Simulation summary

In3GaN3As (space group Amm2); GFN1-xTB (tight binding); V/N: 18.1 Å3/atom
Al2O2Se (space group I4/mmm, No. 139); LDA; E_form: -2.06 eV per atom
AlInB2Sb4 (space group P-4m2, No. 115), biaxially strained by -2% in the (110) plane; PET-OMat-S (machine-learned potential); E_strain: 6.426 meV atom⁻¹; half-trace of the in-plane stress tensor (compression negative): -2.018 GPa
GePdNi2Si4 (space group Pm), on the lattice of PtPdNi2Si4; PBE; density of states N(E) averaged over approximately E_F ± 0.2 eV: 0.396 states/eV per atom
YAgSn (space group P-62m, No. 189); r2SCAN; density of states N(E) averaged over approximately E_F ± 0.2 eV: 0.137 states/eV per atom
W2MoReTe8 (space group Pm, No. 6), biaxially strained by -0.8% in the (001) plane; PBE; density of states N(E) averaged over approximately E_F ± 0.4 eV: 0.353 states/eV per atom
Rb2NaYF6 (space group Fm-3m), on the lattice of Cs2NaYF6; PET-MAD-S 1.6+D3(BJ) (machine-learned potential); Hill-averaged shear modulus G_H: 19.71 GPa; Hill-averaged Young's modulus: 48.28 GPa; elastic stiffness c11: 61.04 GPa; elastic stiffness c12: 13.36 GPa; elastic stiffness c44: 17.35 GPa; Poisson's ratio (Voigt–Reuss–Hill average): 0.225
NiCu5 (space group C2/m, No. 12), biaxially strained by -2.25% in the (001) plane; MS2; V/N: 10.8 Å3/atom
Fe4Co3Ni (space group Im-3m, No. 229); LDA; V/N: 10.7 Å3/atom
Ag2AlInTe4 (space group I-4, No. 82), biaxially strained by -1.6% in the (001) plane; r2SCAN; out-of-plane strain ε_⊥ for the (001) orientation: 2.159 %
BaSrTi2O6 (space group P4/mmm, No. 123), -0.5% uniaxial deformation along [001]; PBEsol; average transverse strain: 0.130 %
Si3C2Ge (space group P3m1); PET-OMAD-S (machine-learned potential); E_form: 0.05 eV per atom
Mo3ReS8 (space group P-6m2); PBE+D3(BJ); magnetization M: 0.02 Bohr magnetons per atom
VTa2CN2 (space group P3m1, No. 156); PET-MAD-S 1.6 (machine-learned potential); lowest q = 0 optical phonon frequency ν_opt (minus sign if imaginary): 111.8 cm-1
rhombohedral LaAlO3 (space group R-3c, No. 167), biaxially strained by +1% in the (11-20) plane; HSE06@PBE; calculated minimum vertical band gap: 5.450 eV [experimental value: unstrained LaAlO3 (perovskite, R-3c): band gap 5.6 eV]
PtNiGeSi (space group P21, No. 4), biaxially strained by +2% in the (100) plane; WC; N(E_F): 0.436 states/eV per atom